{"compound": "tetragonal BaTeSe2", "space_group": "P4mm, No. 99", "method": "mBEEF", "average volume per atom [Å³/atom]": 32.5}
{"compound": "triclinic YBr2Cl", "space_group": "P1, No. 1", "method": "PET-OMat-S+D3(BJ) (machine-learned potential)", "average volume per atom [Å³/atom]": 33.0}
{"compound": "rhombohedral CaZnSe2", "space_group": "R-3m, No. 166", "method": "SevenNet-l3i5 (machine-learned potential)", "average volume per atom [Å³/atom]": 22.7}
{"compound": "BAl4Sb5", "space_group": "Cm", "method": "AM05", "average volume per atom [Å³/atom]": 26.9}